PBEsol gives Si: the Si(001) surface with 2 N, 1 O and 1 H added, and 1 Si removed, structure a7818b an energy from the start of 0.30 eV.